| formula | space group | case | functional | remark | result |
|---|---|---|---|---|---|
| amorphous In-Ga mixed oxide with a molar In-to-Ga ratio of 3:1 | - | Ga atom (bonded to 5 O at 1.89 to 2.00 Å), no defects, quench #1 | DFT-r2SCAN | such values missed their lab check; a learned potential made the glass; the sign means little, as η is near 1 | quadrupole coupling C_Q of ⁷¹Ga 24.3 MHz; field-gradient asymmetry η 0.92 |
| Ti-alloyed polar Pca2₁ HfO2 with Ti on 6.25% of cation sites | - | (001) epitaxial film, biaxial strain of -2%, alloy modelled by one Hf30Ti2O64 SQS, spatially uniform switching where the spacer layers turn polar and the polar layers turn into spacers | HSE06 on r²SCAN+rVV10 geometries | not checked against measurements | switching barrier 82.1 meV per formula unit |
| MoF6 adsorbed on Ge(100)-(2×1), with one Cl on each dimer atom | - | coverage 0.78 per nm², intact | rev-vdW-DF2//r²SCAN+rVV10 | not checked against measurements; the gap nearly closes, so it's sensitive to the cell and method | adsorption energy (negative if bound) -0.20 eV |
| the reaction Rh(CH2CHCH2)2* + O* → Rh(CH2CHCH2)(CH2CHCH)* + OH* on Rh(111) | - | - | r²SCAN+rVV10//rev-vdW-DF2 | this method puts whole depositions too far uphill; the slab's lower magnetic state isn't used | reaction energy (each species adsorbed separately) -0.34 eV |
| gaseous InBr3(NCMe)⁺ | - | doublet, cation of: (acetonitrile)tribromoindium | ωB97X-D3(BJ) | - | largest Br-In-N angle 109 degrees |
| gaseous CH2=C=O | - | name: ketene | binary-encounter-Bethe (BEB) theory on Hartree-Fock orbitals with an ωB97M-V threshold | not checked against measurements | electron energy at the peak of the ionization cross section 86 eV |
| 3C-SiC | F-43m | interstitial F, charge +1, no free-carrier scattering, 1e20 defects/cm³ | PBEsol (partly with r²SCAN force constants) + T-matrix and Boltzmann transport | the same calculation in r2SCAN missed its lab check on dopants that give free carriers; the defect's scattering is probably a little low; may not be converged in the phonon mesh; from a small supercell, whose images affect the defect strongly; rough, as an atom is too loosely held to be harmonic | reduction of the lattice thermal conductivity at 300 K 42 %; added thermal resistivity at 300 K 1.5 m K/kW |
| Ru(0001) with O adatoms occupying 25% of the hcp hollow sites in a (2×2) array | - | reaction MoOCl4 → MoOCl3* + Cl*, 1.01 nm² periodic slab model | RPBE//r²SCAN+rVV10 | not checked against measurements | reaction energy (from the separated reactants to the adsorbed products, with the surface annealed) -1.59 eV |